rev-vdW-DF2 run on Pd2TeSe3 [Pc], -0.75% biaxial strain in the (010) plane finished: electronic density of states near the Fermi level (within about 0.4 eV) = 0.582 states/eV per atom, E_strain = 0.680 meV/atom, average in-plane stress (tensile positive) = -0.617 GPa
DFT (r2SCAN) run on Ti2Co4GaAl [#123], P4/mmm order with 67% unlike pairs finished: electronic density of states near the Fermi level (within about 0.4 eV) = 0.328 states/eV per atom, spin polarization around the Fermi energy = 81.40 %, largest single-site spin moment (m_max) = 0.865 μ_B, configurational energy relative to the ordered P4/mmm structure containing 100% unlike pairs = 94.69 meV/atom